DFT results

compound & space group & case & theory & remark & result \\
\hline
Sn2GeTe3 & C2/c & - & r2SCAN & doubtful: the gap is so narrow that the bands may be crossed or inverted & computed minimum direct energy gap 0.073 eV \\
Y2OS2 & P4/nmm & lattice fixed to that of Bi2OS2 & HSE06+D3(BJ) & - & computed minimum direct energy gap 0.848 eV; G_VRH 20.11 GPa; E_VRH 55.03 GPa; stiffness matrix element C11 151.3 GPa; stiffness matrix element C12 32.91 GPa; stiffness matrix element C13 34.78 GPa \\
C12H10Cl2HgN2O4 & P-1 & - & rVV10 & - & computed minimum direct energy gap 2.052 eV \\
CrAl & Fd-3m & +1.5% isotropic strain within the (110) plane & rMS-RPBEl & - & computed minimum direct energy gap 0.840 eV \\
Pb3SeTe2 & Immm & - & HSE06 & - & computed minimum direct energy gap 0.982 eV \\
PbSiO3 & P2/c & - & HSE06 & - & computed minimum direct energy gap 4.301 eV \\
ordered Sc0.4In0.2Al0.4N & P-1 & - & SOGGA11-X & - & computed minimum direct energy gap 5.259 eV \\
Sr2ZrTiN4 & P4mm & - & r2SCAN & - & computed minimum direct energy gap 1.274 eV \\
Ruddlesden-Popper distrontium titanate & I4/mmm & +1.5% isotropic strain within the (001) plane & GW (G₀W₀@PBE) & - & computed minimum direct energy gap 3.925 eV \\
ordered Sn0.5Ge0.5O2 & Cmmm & - & evGW0@PBEsol & - & computed minimum direct energy gap 3.128 eV \\
ordered PbHgSe0.5Te1.5 & P-4m2 & - & HSE06 & - & computed minimum direct energy gap 1.176 eV; orientationally averaged effective hole mass (harmonic average) 0.441 m_0 \\
CH4N2S (thiocarbamide) & Pmc2_1 & - & r2SCAN0 & - & computed minimum direct energy gap 5.580 eV \\